Computed values

1. BH3 adsorbed on hydroxylated monoclinic ZrO2(-111) with 4.5 × 10¹⁴ bridging OH per cm², adsorbed as the whole molecule, 0.75 per square nanometre: RPBE-D3//r²SCAN+rVV10 (remark: not checked against measurements; counts from the monomer, though the vapour can be largely dimers; a bond of the surface opens) adsorption energy (negative if bound) -1.87 eV
2. Hf(NEt2)4 adsorbed on amorphous SiO2 with 2.1 OSiMe3 and 2.1 OH per nm², adsorbed as the whole molecule, 0.69 per square nanometre: r²SCAN+rVV10 (remark: not checked against measurements; one small patch, and a learned potential made the glass; the surface is metastable, as it has a lower form) adsorption energy (negative if bound) -0.98 eV
3. pyridine adsorbed on AlN(0001), with NH2 on three in four of the top Al atoms and NH3 on the rest, adsorbed as the whole molecule, 1.00 per square nanometre: rev-vdW-DF2//r²SCAN+rVV10 (remark: not checked against measurements; the slab has an unscreened polarization field) adsorption energy (negative if bound) -0.44 eV
4. AlH2F adsorbed on W(110): r²SCAN+rVV10//rev-vdW-DF2 (remark: the same calculation in rev-vdW-DF2 missed its lab check; some starts fell apart, so it may be short-lived) adsorption energy (negative if bound) -3.80 eV, formation energy (against Al(s), HF(g) and H2(g)) -4.12 eV
5. atomic F adsorbed on aminated monoclinic HfO2(001), with 3.8 bridging NH2 and 3.8 bridging OH per nm², areal density of adsorbates: 0.95 nm⁻²: RPBE-D3//r²SCAN+rVV10 (remark: not checked against measurements; the surface is metastable, as it has a lower form; a bond of the surface opens) adsorption energy (negative if bound) -2.95 eV, adsorption energy (against half a free F2 molecule) -1.97 eV
6. InCl3 adsorbed on hydroxylated α-Al2O3(0001), with 15.3 bridging OH per nm², coverage 0.73 per nm², intact: r²SCAN+rVV10 (remark: not checked against measurements; counts from the monomer, though the vapour can be largely dimers) adsorption energy (negative if bound) -2.54 eV
7. CHCCHCCF2 on the Al-terminated (001) surface of θ-phase CuAl2: rev-vdW-DF2 (remark: this method missed its lab check) adsorption energy (negative if bound) -3.87 eV, formation energy (against CH4(g), HF(g) and H2(g)) 7.33 eV
8. AlH2Cl adsorbed on Al-terminated Al3Ti(110): optB88-vdW//rev-vdW-DF2 (remark: the same calculation in rev-vdW-DF2 missed its lab check) adsorption energy (negative if bound) -1.84 eV, formation energy (against Al(s), HCl(g) and H2(g)) -2.23 eV
9. trifluoroacetylacetone (enol) adsorbed on bare anatase TiO2(101), coverage 0.86 per nm², intact: RPBE-D3//r²SCAN+rVV10 (remark: not checked against measurements) adsorption energy (negative if bound) -0.96 eV
10. GaMe3 adsorbed on bare Ge(100), with buckled dimers (p(2×2)), adsorbed as the whole molecule, 0.78 per square nanometre: HSE06-D3//r²SCAN+rVV10 (remark: the same calculation in r2SCAN+rVV10 missed its lab check; distant slab atoms move, so it may depend on the cell's size; at best metastable, as a reacted form is lower in r2SCAN+rVV10) adsorption energy (negative if bound) -0.60 eV
11. AlClF2 adsorbed on Al/Co-terminated CoAl(110): rev-vdW-DF2 (remark: this method missed its lab check) adsorption energy (negative if bound) -2.01 eV, formation energy (against Al(s), HCl(g), HF(g) and H2(g)) -5.50 eV
12. SiCl4 adsorbed at the bare WC(0001) surface terminated by W atoms, adsorbed as the whole molecule, 1.14 per square nanometre: rev-vdW-DF2 (remark: the same calculation in r2SCAN+rVV10 missed its lab check; at best metastable, as a reacted form is lower in r2SCAN+rVV10) adsorption energy (negative if bound) -0.80 eV
13. tBuNH2 adsorbed on Si(100)-(2×1), with one Cl on each dimer atom, adsorbed as the whole molecule, 0.85 per square nanometre: r²SCAN+rVV10 (remark: not checked against measurements; at best metastable, as a reacted form is lower in r2SCAN+rVV10) adsorption energy (negative if bound) -0.30 eV
14. adsorbed SiH3CH3 on tetragonal MoSi2(112) (Si termination, 14.5 F/nm² preadsorbed), slab cell with a surface area of 1.24 nm²: RPBE//rev-vdW-DF2 (remark: the same calculation in rev-vdW-DF2 missed its lab check on clean surfaces; the surface itself rearranges; the layer has a lower arrangement that the search missed; may include a further rebuilding of the surface) adsorption energy (negative if bound) 0.17 eV, change in adsorption energy from the clean surface (positive if weaker) 0.03 eV
15. RuCp2 adsorbed on β-Si3N4(0001) with 6.0 F and 6.0 NH per nm², adsorbed as the whole molecule, 0.67 per square nanometre: RPA+rSE@PBEsol//r²SCAN+rVV10 (remark: not checked against measurements) adsorption energy (negative if bound) -0.48 eV
16. Hdmap adsorbed on Ni-terminated δ-Ni2Si(100) (axes b < a < c), Hdmap: 1-dimethylamino-2-propanol: optB88-vdW//rev-vdW-DF2 (remark: the same calculation in rev-vdW-DF2 missed its lab check) adsorption energy (negative if bound) -1.87 eV, formation energy (against CH4(g), H2O(g), NH3(g) and H2(g)) 2.62 eV
17. Al(iPr)3 adsorbed on bare Cu(111), adsorbed as the whole molecule, 0.67 per square nanometre: r²SCAN+rVV10 (remark: this method missed its lab check) adsorption energy (negative if bound) -1.55 eV
18. H2 adsorbed on Co(0001): optB88-vdW//rev-vdW-DF2 (remark: the same calculation in rev-vdW-DF2 missed its lab check) adsorption energy (negative if bound) -0.22 eV
19. c-C5H6 adsorbate on the (10-11) facet of Ru: RPBE//rev-vdW-DF2 (remark: the same calculation in rev-vdW-DF2 missed its lab check; some starts fell apart, so it may be short-lived) adsorption energy (negative if bound) -1.08 eV, formation energy (against CH4(g) and H2(g)) 5.42 eV
20. Ni(dmap)2 adsorbed on Ni(111), dmap: 1-dimethylamino-2-propoxide: RPBE//rev-vdW-DF2 (remark: the same calculation in rev-vdW-DF2 missed its lab check) adsorption energy (negative if bound) 0.22 eV, formation energy (against Ni(s), CH4(g), H2O(g), NH3(g) and H2(g)) 12.80 eV
21. Mo(CO)6 adsorbed on Mo(110) already carrying 9.1 CO adsorbates per square nanometre, slab cell with a surface area of 1.75 nm²: optB88-vdW//rev-vdW-DF2 (remark: the same calculation in rev-vdW-DF2 missed its lab check on clean surfaces) adsorption energy (negative if bound) -2.40 eV, change in adsorption energy from the clean surface (positive if weaker) 2.00 eV
22. Al(CH3)F2 adsorbed on Rh(111): r²SCAN+rVV10//rev-vdW-DF2 (remark: the same calculation in rev-vdW-DF2 missed its lab check; some starts fell apart, so it may be short-lived; the slab's lower magnetic state isn't used) adsorption energy (negative if bound) -1.61 eV, formation energy (against Al(s), CH4(g), HF(g) and H2(g)) -3.63 eV
23. CH3CH2CH3_ads on iridium (111): RPBE//rev-vdW-DF2 (remark: the same calculation in rev-vdW-DF2 missed its lab check) adsorption energy (negative if bound) 0.26 eV, formation energy (against CH4(g) and H2(g)) 1.86 eV
24. F* on clean GaN(10-10), areal density of adsorbates: 1.01 nm⁻²: rev-vdW-DF2//r²SCAN+rVV10 (remark: not checked against measurements) adsorption energy (negative if bound) -3.88 eV, adsorption energy (against half a free F2 molecule) -2.70 eV
25. HF on the hydroxylated (0001) surface of hexagonal La2O3 carrying 10.0 OH groups per nm², adsorbed as the whole molecule, 0.83 per square nanometre: RPA@PBEsol//r²SCAN+rVV10 (remark: not checked against measurements; one of several forms of this termination; the surface is metastable, as it has a lower form; at best metastable, as a reacted form is lower in r2SCAN+rVV10) adsorption energy (negative if bound) -0.85 eV
26. SiH2I2 adsorbed on the (131) surface of C54-phase TiSi2 with mixed Si/Ti termination (lattice parameters a < b < c): optB88-vdW//rev-vdW-DF2 (remark: the same calculation in rev-vdW-DF2 missed its lab check; an adsorbate has partly split; some starts fell apart, so it may be short-lived) adsorption energy (negative if bound) -2.28 eV, formation energy (against HI(g), SiH4(g) and H2(g)) -3.65 eV
27. Ni(acac)2 adsorbed on Al/Ni-terminated NiAl(110), acac: acetylacetonate: RPBE//rev-vdW-DF2 (remark: the same calculation in rev-vdW-DF2 missed its lab check) adsorption energy (negative if bound) 0.06 eV, formation energy (against Ni(s), CH4(g), H2O(g) and H2(g)) 12.92 eV
28. Si(OEt)4 adsorbed on bare MgO(100), adsorbed as the whole molecule, 0.71 per square nanometre: rev-vdW-DF2//r²SCAN+rVV10 (remark: not checked against measurements) adsorption energy (negative if bound) -1.72 eV
29. acetic acid adsorbed on Si0.5Ge0.5(100)-(2×1), with one Cl on each dimer atom, adsorbed as the whole molecule, 0.82 per square nanometre: HSE06-D3//r²SCAN+rVV10 (remark: not checked against measurements; one random arrangement of the alloy) adsorption energy (negative if bound) -0.39 eV
30. SiI3N(CH3)2 adsorbed on Si-terminated ZrSi2(021) (axes c < a < b): rev-vdW-DF2 (remark: this method missed its lab check; some starts fell apart, so it may be short-lived) adsorption energy (negative if bound) -1.07 eV, formation energy (against CH4(g), NH3(g), SiH4(g), HI(g) and H2(g)) -1.73 eV
31. dicobalt hexacarbonyl tert-butylacetylene adsorbed on a free monolayer of MoS2, adsorbed as the whole molecule, 0.72 per square nanometre: ωB97M-V//r²SCAN+rVV10 (remark: not checked against measurements) adsorption energy (negative if bound) -0.93 eV
32. BMe3 adsorbed on TiN(111), with a full layer of NH in the places of the next N, adsorbed as the whole molecule, 1.08 per square nanometre: r²SCAN+rVV10 (remark: not checked against measurements; an idealized termination) adsorption energy (negative if bound) -0.44 eV